First-principles data

According to PBEsol ΔSCF on r2SCAN+rVV10 geometries, an F atom (bonded to B; one of 2 alike) of intact adsorbed BF3 on O-precovered Ru(0001) (0.25 ML, hcp sites, 2×2) (θ = 0.99 nm⁻²) (remark: not checked against measurements) has a core-level F 1s binding-energy shift (relative to F bonded to B in gaseous BF3, after adding the adsorbate-free surface's work function) of -4.25 eV.

At the PBE0-D3(BJ)//ωB97X-D3(BJ) level, the gas-phase dissociative ionization e⁻ + tBuCHO → (CH3)2CCHO⁺ + CH3 + 2 e⁻ (parent molecule: 2,2-dimethylpropanal) shows a thermochemical threshold energy at 0 K of 11.27 eV.

At the r2SCAN on HSE06 geometries level, Va_O–Sn_Si in alpha-quartz SiO2 (charge -1, spin 1/2, about C1 symmetry, nucleus: O with 2 Si at 1.61 to 1.62 Å, 3.35 Å from the atom with the most spin) shows a quadrupole coupling eQVzz/h of ¹⁷O of -5.37 MHz and a net spin on the atom (in its Voronoi cell) of 0.027 electrons.

According to r2SCAN meta-GGA, a Zn atom (bonded to 4 O; 3.60 Å from the defect) at an O vacancy (charge 0; the missing O was bonded to 1 In and 2 Ga; nearest metals Ga at 1.6 Å, Ga at 1.8 Å, In at 2.3 Å, Zn at 2.9 Å and Zn at 3.0 Å) in amorphous InGaZnO4 (remark: such values missed their lab check; a learned potential made the glass) has a quadrupole coupling C_Q of ⁶⁷Zn of 22.1 MHz and a field-gradient asymmetry η of 0.67.